DFT results

Compound; Space group; Method; Result; lab value
monoclinic Ag2Ni3Mn3FePt(AsO4)2(PO4)4; P2; r2SCAN+U; "density 5.34 g/cm³; energy above competing phases 28 meV/atom"; -
trigonal CaZn2Al2Ge2; P-3m1; r2SCAN; "density 4.29 g/cm³; energy above competing phases 27 meV/atom; cohesive energy 3.18 eV/atom; states at Fermi level 0.10 per eV per atom"; -
cubic Zr4ON3; Pm-3m; r2SCAN; "density 7.30 g/cm³; energy above competing phases 114 meV/atom; cohesive energy 7.07 eV/atom; states at Fermi level 0.36 per eV per atom"; -
cubic Tl2SnCl6; Fm-3m; r2SCAN; "density 4.89 g/cm³; energy above competing phases -62 meV/atom; cohesive energy 2.92 eV/atom"; -
tetragonal Tl2MgSnSe4; I-42m; r2SCAN+rVV10; "density 6.54 g/cm³; energy above competing phases -6 meV/atom; cohesive energy 3.33 eV/atom"; -
hexagonal LaSi2; P6/mmm; PBEsol; "density 5.15 g/cm³; energy above competing phases 26 meV/atom; states at Fermi level 0.79 per eV per atom"; LaSi2 (tetragonal, ThSi2 type, I41/amd): density 5 g/cm³
cubic MgPdPtSb; F-43m; r2SCAN+rVV10; "density 10.95 g/cm³; energy above competing phases 118 meV/atom; cohesive energy 4.36 eV/atom; states at Fermi level 0.34 per eV per atom"; -
monoclinic CsRbMgGeTe4; C2; r2SCAN+rVV10; "density 4.33 g/cm³; cohesive energy 3.04 eV/atom"; -
PON; Ima2; r2SCAN; "density 2.55 g/cm³; energy above competing phases 35 meV/atom; cohesive energy 4.92 eV/atom"; -
YAg3Se3; P1; r2SCAN+rVV10; "density 6.74 g/cm³; cohesive energy 3.96 eV/atom"; -
MoO3-II; P21/m; rev-vdW-DF2; "density 4.64 g/cm³; energy above competing phases 26 meV/atom"; MoO3 (Pnma): density 4.7 g/cm³ (298 K)
orthorhombic WRe8C; Pmn2_1; r2SCAN; "density 20.15 g/cm³; energy above competing phases 48 meV/atom; cohesive energy 7.58 eV/atom; states at Fermi level 0.66 per eV per atom"; -
YAu2Si2; P4/nmm; r2SCAN; "density 9.64 g/cm³; energy above competing phases 61 meV/atom; cohesive energy 4.59 eV/atom; states at Fermi level 0.28 per eV per atom"; -
monoclinic Ti3O5; C2/m; r2SCAN+U; "density 4.13 g/cm³; energy above competing phases 32 meV/atom"; density 4.24 g/cm³ (298 K)
tetragonal CuCd2AlTe4; I-42m; r2SCAN+rVV10; "density 5.60 g/cm³; energy above competing phases 14 meV/atom; cohesive energy 3.01 eV/atom"; -
Zn3HfNbN5; P21; r2SCAN; "density 6.94 g/cm³; energy above competing phases 21 meV/atom; cohesive energy 4.94 eV/atom"; -